Compound & Case & Functional & Remark & E_ads − E_ads(clean surface), positive if weaker [eV] \\
\hline
Co(CO)2 on Al/Co-terminated CoAl(110) with 6.6 preadsorbed Al(CH3) per nm² & 0.91 nm² cell & RPBE//rev-vdW-DF2 & the same calculation in rev-vdW-DF2 missed its lab check on clean surfaces; the layer rearranges into a higher form than its reference, and a lower one may exist; an adsorbed state may be short-lived; a ligand is bound by another atom than usual & 0.97 \\